With DFT-HSE06, we obtain for the Hf_Al-Ca_Al associate in alpha-aluminum(III) oxide (space group #167) (charge +2, spin 1, about C1 symmetry, nucleus: Ca with 6 O at 2.06 to 2.38 Å, part of the defect, 4.13 Å from the atom with the most spin) (remark: the isotropic part lacks core polarization) an isotropic hyperfine coupling constant a_iso of ⁴³Ca of -12.7 MHz and an anisotropic ⁴³Ca hyperfine constant b (A∥ = a + 2b) of -1.74 MHz.